First-principles data

Formula & Space group & System & Method & γ_surf [J/m²] \\
\hline
Nb5Cr4Fe & P4/mmm & (110) facet, film thickness 4.3 Å & r2SCAN & 2.3 \\